Simulation summary

aminated (001) facet of monoclinic HfO$_2$ with bridge sites occupied by NH$_2$ at 3.8 groups/nm² and OH at 3.8 groups/nm², reaction Ru(EtCp)2 → Ru(EtCp)* + EtCp* (Ru(EtCp)2 = bis(ethylcyclopentadienyl)ruthenium), in-plane cell area 1.06 nm², pressure of the gas 10 Pa; transition-state theory on HSE06-D3(BJ)//r2SCAN+rVV10 (remark: r2SCAN+rVV10 missed its lab check on sticking probabilities; a lower path may exist; crowded by its periodic images; the product can fall back, so it assumes a further step that takes 1 s; the slab has a lower form; with estimated vibrations); log10 of the net rate per site in s⁻¹, ignoring competing reactions (150 °C): -34.5; log10 of the net rate per site in s⁻¹, ignoring competing reactions (250 °C): -30.5; log10 of the net rate per site in s⁻¹, ignoring competing reactions (350 °C): -27.8; log10 of the net rate per site in s⁻¹, ignoring competing reactions (450 °C): -25.8
amorphous SiO2 with 4.1 OH per nm², reaction O-H* + RuO4 → O-RuO3(OH)* at a full inhibitor layer of (dimethylamino)dimethyl(octyl)silane (bound by SiMe2(nOct)(NMe2) + H* → SiC10H23* + C2H7N; 2.8 per nm²), less one molecule per cell,, 1.45 nm² cell, gas at 10 Pa; transition-state theory on rev-vdW-DF2//r2SCAN+rVV10 (remark: not checked against measurements; an unconfirmed saddle; one patch of a glass that a learned potential made; the reference layer relaxed to a lower form; the slab has a lower form; with estimated vibrations); log10 of the rate constant of the reaction from the adsorbed state in s⁻¹ (250 °C): 0.3
bare Cu(110), reaction Ru(EtCp)2 → C14H17Ru* + H* (by C-H scission; Ru(EtCp)2 = bis(ethylcyclopentadienyl)ruthenium) at a full inhibitor layer of (dimethylamino)trimethylsilane (bound by SiMe3(NMe2) → SiC5H14N* + ½ H2; 1.9 per nm²), less one molecule per cell,, 1.08 nm² cell, gas at 10 Pa; transition-state theory on optB88-vdW//r2SCAN+rVV10 (remark: not checked against measurements; with estimated vibrations); Arrhenius activation energy of the reaction from the adsorbed state (250 °C): 1.25 eV; log10 of the rate constant of the reaction from the adsorbed state in s⁻¹ (250 °C): 1.0; log10 of the reverse rate constant in s⁻¹ (250 °C): 3.6; log10 of the reaction probability per collision (250 °C): -2.7
clean TiN(100), reaction Cu(dmap)2 → C10H23CuN2O2* + H* (by C-H scission, with the H going to the surface's N; Cu(dmap)2 = bis(1-dimethylamino-2-propoxo)copper), supercell area of 1.78 nm²; rev-vdW-DF2//r2SCAN+rVV10 (remark: not checked against measurements); reaction energy (from the separated reactants to the adsorbed products): -2.67 eV